trigonal MgCdZnTe3 [P3m1, #156] by PBEsol → Debye temperature derived from elastic moduli 181.9 K
B2 CoGa [Pm-3m] by r2SCAN → Debye temperature derived from elastic moduli 442.4 K
TiAgPt2 [P-6m2] by r2SCAN → Debye temperature derived from elastic moduli 238.4 K
TaAgCuAl [P4mm] by PBEsol → Debye temperature derived from elastic moduli 348.9 K
w-BN [P63mc], at 7.5 GPa by PBEsol → Debye temperature derived from elastic moduli 1930 K [measured: BN (w-BN (wurtzite), P63mc) at ambient pressure: Debye temperature 1460 K]
trigonal HfRuN [P3m1, #156] by r2SCAN → Debye temperature derived from elastic moduli 315.9 K
tetragonal Ir3Ag [P4/mmm, #123] by PBEsol → Debye temperature derived from elastic moduli 361.4 K
RhIrAl2 [P4/mmm] by PBE → Debye temperature derived from elastic moduli 417.8 K
Nb6SnPb [Pm-3] by PET-MAD-S 1.6 (machine-learned potential) → Debye temperature derived from elastic moduli 305.7 K
cubic TaNbMo2 [Fm-3m, #225], on the lattice of TaWMo2 by r2SCAN → Debye temperature derived from elastic moduli 366.9 K
LuNbO4 [I41/amd] by PBEsol → Debye temperature derived from elastic moduli 336.4 K
trigonal TiMoN [P3m1, #156] by PBEsol → Debye temperature derived from elastic moduli 620.8 K